DFT results

K2ReO3 [Immm] by r2SCAN+rVV10 => largest atomic moment 0.18 μB, magnetisation 0.00 T, lead of parallel spins over the best other order -20 meV per magnetic atom
ScZr2Pt2 [I4/mmm] by DFT (r2SCAN) => bulk modulus 141 GPa
Zr7Ni4As8 [Pm] by DFT (r2SCAN) => density 7.08 g/cm³, cohesive energy 5.33 eV/atom, states at Fermi level 0.416 per eV per atom
HfFe2Be3 [P6/mmm] by DFT (r2SCAN) => largest atomic moment 2.22 μB, magnetisation 0.00 T, size of the spin polarisation at Fermi level 0.00 %, lead of parallel spins over the best other order -30 meV per magnetic atom
HfTa2Nb2W12Os2 [C2/m] by DFT (r2SCAN) => density 17.75 g/cm³, energy above competing phases 16 meV/atom, cohesive energy 7.91 eV/atom, states at Fermi level 0.31 per eV per atom
Hg10GeTcTe4S8 [P1] by hybrid DFT (HSE06) => calculated least direct gap 0.69 eV
Be2BPN4 [I-4] by r2SCANh => calculated band gap 5.12 eV
half-Heusler MgAuSn by DFT (r2SCAN) => bulk modulus 80 GPa